First-principles data

r²SCAN predicts that NiSi3Sr (space group I4mm, tetragonal) (spin-orbit: if heavy) has a resistivity at 300 K of a square wire 8 nm wide in r2SCAN, with any correction for spin-orbit coupling of 28.6 μΩ cm.
r²SCAN gives B4NbY (space group P6/mmm, hexagonal) (spin-orbit: if heavy) a resistivity at 300 K of a square wire 8 nm wide in r2SCAN, with any correction for spin-orbit coupling of 21.9 μΩ cm.
r²SCAN gives β-CNb2 a resistivity at 300 K of a square wire 8 nm wide in r2SCAN, with any correction for spin-orbit coupling of 47.5 μΩ cm, a Drude lifetime of the electrons at 300 K in r2SCAN, with any correction for spin-orbit coupling of 13.2 fs, a phonon-limited resistivity at 77 K by Ziman's formula in r2SCAN, with any correction for spin-orbit coupling of 4.33 μΩ cm, a plasma energy in r2SCAN, with any correction for spin-orbit coupling of 3.13 eV, a rise of the phonon-limited resistivity with temperature at 300 K of 0.400 % per K and a ratio of the highest to the lowest resistivity by direction in r2SCAN, with any correction for spin-orbit coupling of 1.41.
r²SCAN gives N2Sr2Y (space group P-3m1, trigonal) (spin-orbit: if heavy) a resistivity at 300 K of a square wire 8 nm wide in r2SCAN, with any correction for spin-orbit coupling of 25.8 μΩ cm.
r²SCAN predicts that Rh3Zn2Al (space group P4/mmm) (spin-orbit: if heavy) has a resistivity at 300 K of a square wire 8 nm wide in r2SCAN, with any correction for spin-orbit coupling of 14.5 μΩ cm.
r²SCAN gives AsSc2Se (space group I4_1/amd, tetragonal) (spin-orbit: if heavy) a resistivity at 300 K of a square wire 8 nm wide in r2SCAN, with any correction for spin-orbit coupling of 29.4 μΩ cm.
r²SCAN gives AlRh4Zn3 (space group Im-3m, cubic) (spin-orbit: if heavy) a resistivity at 300 K of a square wire 8 nm wide in r2SCAN, with any correction for spin-orbit coupling of 16.9 μΩ cm.
r²SCAN gives LiMgN4Y2Zr (space group R3m, rhombohedral) (spin-orbit: if heavy) a resistivity at 300 K of a square wire 8 nm wide in r2SCAN, with any correction for spin-orbit coupling of 49.3 μΩ cm.
r²SCAN gives BNi4Y (space group P6/mmm, hexagonal) (spin-orbit: if heavy) a resistivity at 300 K of a square wire 8 nm wide in r2SCAN, with any correction for spin-orbit coupling of 15.4 μΩ cm.
r²SCAN predicts that Al4NiZn (space group R-3m, rhombohedral) (spin-orbit: if heavy) has a resistivity at 300 K of a square wire 8 nm wide in r2SCAN, with any correction for spin-orbit coupling of 17.7 μΩ cm.
r²SCAN predicts that ZrSiSe (space group P4/nmm) (spin-orbit: if heavy) has a resistivity at 300 K of a square wire 8 nm wide in r2SCAN, with any correction for spin-orbit coupling of 89.5 μΩ cm.
r²SCAN predicts that SrLaSe2 (space group P4/mmm) (spin-orbit: if heavy) has a resistivity at 300 K of a square wire 8 nm wide in r2SCAN, with any correction for spin-orbit coupling of 41.9 μΩ cm.
r²SCAN gives Mg3B5C (space group P-62m) a resistivity at 300 K of a square wire 8 nm wide in r2SCAN, with any correction for spin-orbit coupling of 17.6 μΩ cm, a Drude lifetime of the electrons at 300 K in r2SCAN, with any correction for spin-orbit coupling of 28.6 fs, a phonon-limited resistivity at 77 K by Ziman's formula in r2SCAN, with any correction for spin-orbit coupling of 0.09 μΩ cm, a plasma energy in r2SCAN, with any correction for spin-orbit coupling of 5.58 eV, a rise of the phonon-limited resistivity with temperature at 300 K in r2SCAN, with any correction for spin-orbit coupling of 0.678 % per K and a ratio of the highest to the lowest resistivity by direction in r2SCAN, with any correction for spin-orbit coupling of 2.25.
r²SCAN predicts that AgSc2Tc (space group P4/mmm, tetragonal) (spin-orbit: if heavy) has a resistivity at 300 K of a square wire 8 nm wide in r2SCAN, with any correction for spin-orbit coupling of 13.8 μΩ cm.
r²SCAN gives Sc2SiS (space group Cmcm) a resistivity at 300 K of a square wire 8 nm wide in r2SCAN, with any correction for spin-orbit coupling of 42.3 μΩ cm, a Drude lifetime of the electrons at 300 K in r2SCAN, with any correction for spin-orbit coupling of 13.7 fs, a phonon-limited resistivity at 77 K by Ziman's formula in r2SCAN, with any correction for spin-orbit coupling of 4.08 μΩ cm, a plasma energy in r2SCAN, with any correction for spin-orbit coupling of 3.03 eV, a rise of the phonon-limited resistivity with temperature at 300 K of 0.390 % per K and a ratio of the highest to the lowest resistivity by direction in r2SCAN, with any correction for spin-orbit coupling of 1.75.
r²SCAN gives N3Sr2Y2 (space group R-3m, rhombohedral) (spin-orbit: if heavy) a resistivity at 300 K of a square wire 8 nm wide in r2SCAN, with any correction for spin-orbit coupling of 29.0 μΩ cm.
r²SCAN predicts that Al3CuNi (space group P-3m1, trigonal) has a resistivity at 300 K of a square wire 8 nm wide in r2SCAN, with any correction for spin-orbit coupling of 18.8 μΩ cm, a Drude lifetime of the electrons at 300 K in r2SCAN, with any correction for spin-orbit coupling of 31.4 fs, a phonon-limited resistivity at 77 K by Ziman's formula of 0.49 μΩ cm, a plasma energy in r2SCAN, with any correction for spin-orbit coupling of 5.37 eV, a rise of the phonon-limited resistivity with temperature at 300 K in r2SCAN, with any correction for spin-orbit coupling of 0.405 % per K and a ratio of the highest to the lowest resistivity by direction in r2SCAN, with any correction for spin-orbit coupling of 2.59.
r²SCAN predicts that AsP3Zr4 (space group P-6m2, hexagonal) (spin-orbit: if heavy) has a resistivity at 300 K of a square wire 8 nm wide in r2SCAN, with any correction for spin-orbit coupling of 46.5 μΩ cm.
r²SCAN gives Al6CoZn2 (space group I4/mmm, tetragonal) (spin-orbit: if heavy) a resistivity at 300 K of a square wire 8 nm wide in r2SCAN, with any correction for spin-orbit coupling of 20.8 μΩ cm.
r²SCAN gives N3Sc4 (space group Cmmm, orthorhombic) (spin-orbit: if heavy) a resistivity at 300 K of a square wire 8 nm wide in r2SCAN, with any correction for spin-orbit coupling of 32.1 μΩ cm.
r²SCAN gives MgAg3 (space group Pmmn) (spin-orbit: if heavy) a resistivity at 300 K of a square wire 8 nm wide in r2SCAN, with any correction for spin-orbit coupling of 14.5 μΩ cm.
r²SCAN gives fluorite-type Al2Cu (space group Fm-3m, cubic) (spin-orbit: if heavy) a resistivity at 300 K of a square wire 8 nm wide in r2SCAN, with any correction for spin-orbit coupling of 13.4 μΩ cm and a thermal conductivity of the electrons at 300 K of 180 W/(m K).
r²SCAN gives C2LiMgO3Ti2V (space group R3m, rhombohedral) (spin-orbit: if heavy) a resistivity at 300 K of a square wire 8 nm wide in r2SCAN, with any correction for spin-orbit coupling of 63.6 μΩ cm.
r²SCAN predicts that BBe16C7 (space group Fm-3m, cubic) (spin-orbit: if heavy) has a resistivity at 300 K of a square wire 8 nm wide in r2SCAN, with any correction for spin-orbit coupling of 40.6 μΩ cm.